crystal & symmetry & method & remark & result \\
\hline
rhombohedral Sc$_{3}$Cu$_{8}$Zn & R3m & r2SCAN & - & average Bader charge of Sc 1.54 e; average Bader charge of Cu -0.56 e; average Bader charge of Zn -0.11 e \\
tetragonal RhIr$_{2}$Cu & P4mm & r2SCAN & - & real permittivity ε′ at 633 nm -25; imaginary part of the dielectric function at 633 nm 35 \\
AuY$_6$Te$_3$Se$_2$ & C2/m, #12 & r²SCAN+rVV10 & metallic, and in good metals electrons carry most of the heat & B/G 1.66; speed of sound (longitudinal) 4.27 km/s; v$_{t}$ 2.47 km/s; v$_{m}$ 2.74 km/s; θ$_{Debye}$ 272 K; minimum phonon thermal conductivity 0.57 W m⁻¹ K⁻¹ \\
monoclinic Hf$_{4}$C$_{2}$N & C2/m & r2SCAN & - & cell volume per atom 13.9 Å³/atom \\